ordered InSe₀.₅S₀.₅ (space group No. 129), 2 + 2 superlattice | SG4 | formation enthalpy: -0.40 eV per atom
Fe₂CuCo₂NiCdGa (space group No. 115), 2 + 2 superlattice | GGA-PBEsol | formation enthalpy: 0.04 eV per atom
AgIn3Sb2Se2 (space group P-4m2) | SOGGA | formation enthalpy: -0.14 eV per atom
D019 WIr₃ | rSCAN (remark: doubtful: it includes the strain energy of another functional's geometry) | formation enthalpy: -0.36 eV per atom
La2Y2GePTe2 (space group Cmmm), 1 + 1 superlattice | r2SCAN+SOC (remark: doubtful: it includes the strain energy of another functional's geometry) | formation enthalpy: -1.51 eV per atom
Nb₂CoIrNi₈ (space group No. 115), 1 + 1 superlattice | MS-B86bl (remark: doubtful: it includes the strain energy of another functional's geometry) | formation enthalpy: -0.24 eV per atom
ordered PbSbO₂I₀.₅Cl₀.₅ (space group No. 38) | r²SCAN | formation enthalpy: -1.35 eV per atom
Y2H2ClI3 (space group P3m1) | optB88-vdW (remark: doubtful: it includes the strain energy of another functional's geometry) | formation enthalpy: -1.66 eV per atom
MgHf₂ (space group No. 166) | HSE (remark: doubtful: it includes the strain energy of another functional's geometry) | formation enthalpy: 0.03 eV per atom
ordered PbCd₀.₅Hg₀.₅S₁.₅Se₀.₅ (space group No. 160), 2 + 2 superlattice | MACE-MPA-0 (machine-learned potential) | formation enthalpy: -0.38 eV per atom
Ag₂SnAsP (space group No. 13), 2 + 2 superlattice | r²SCAN | formation enthalpy: 0.12 eV per atom
zinc gallium selenide (ZnGa₂Se₄) (space group No. 111) | GGA-PBEsol | formation enthalpy: -0.61 eV per atom